DFT results

| Crystal | Space group | Method | Remark | Result | lab value |
|---|---|---|---|---|---|
| hexagonal Y2Au3Zn6 | P-62m, #189 | r2SCAN meta-GGA | - | density 9.36 g/cm³ | - |
| tetragonal TiAl14 | P4_2/mnm, #136 | r2SCAN meta-GGA | - | density 2.90 g/cm³ | - |
| tetragonal MgNiPt6 | P4/mmm, #123 | r2SCAN meta-GGA | - | density 17.6 g/cm³ | - |
| YSc2Rh9 | R-3m | r2SCAN meta-GGA | - | density 9.34 g/cm³ | - |
| rhombohedral C18H6Ca3O12 | R-3, #148 | r2SCAN+rVV10 | - | density 2.02 g/cm³ | - |
| trigonal W3Se2S4 | P3m1, #156 | r2SCAN+rVV10 | - | density 7.93 g/cm³ | - |
| rhombohedral Sr2Ni2Si | R-3m, #166 | r2SCAN+rVV10 | elastically unstable | density 4.24 g/cm³ | - |
| tetragonal BaLaNiRuO6 | I-4, #82 | r2SCAN+U | - | density 7.02 g/cm³ | - |
| BaYZn3CoO7 | Cmc21 | r2SCAN+U | - | density 5.50 g/cm³ | - |
| post-aragonite SrCO3 | Pmmn, #59 | r2SCAN meta-GGA | elastically unstable | density 4.22 g/cm³ | SrCO3 (Pnma): density 3.7 g/cm³ (288 to 298 K) |
| rhombohedral Ge4As2Te7 | R-3m, #166 | r2SCAN+rVV10 | - | density 6.30 g/cm³ | density 6.3 g/cm³ (trigonal, X-ray density) |
| monoclinic K2FeF5·H2O | C2/c, #15 | r2SCAN+U | - | density 2.75 g/cm³ | - |
| LaIrF6 | P-31c | r2SCAN meta-GGA | - | density 5.85 g/cm³ | - |
| monoclinic AgPdTi2F11 | C2/m, #12 | r2SCAN meta-GGA | - | density 4.16 g/cm³ | - |
| cubic Ag3PSe4 | P-43n, #218 | r2SCAN meta-GGA | - | density 5.82 g/cm³ | - |
| BaPt2SnSb | P4/nmm | r2SCAN meta-GGA | - | density 10.6 g/cm³ | - |
| La5Cu2Au | I4/mcm | r2SCAN meta-GGA | - | density 7.47 g/cm³ | - |
| tetragonal RbAgF3 | I4/mcm, #140 | r2SCAN meta-GGA | - | density 5.03 g/cm³ | - |
| cubic Fe2MnSb | Fm-3m, #225 | r2SCAN meta-GGA | - | density 8.59 g/cm³ | - |
| monoclinic Ge2OF2 | C2/m, #12 | r2SCAN+rVV10 | - | density 4.19 g/cm³ | - |
| NaMnAm3Ti3O12 | P1 | r2SCAN+U | - | density 8.02 g/cm³; formation energy with spin-orbit coupling -3.137 eV/atom | - |
| YAu3Si2 | C2/m | r2SCAN meta-GGA | elastically unstable | density 10.8 g/cm³ | - |
| tetragonal La4Pt2O | I4/mmm, #139 | r2SCAN meta-GGA | - | density 8.82 g/cm³ | - |
| orthorhombic K2AgNbS4 | Fddd, #70 | r2SCAN+rVV10 | - | density 3.14 g/cm³ | - |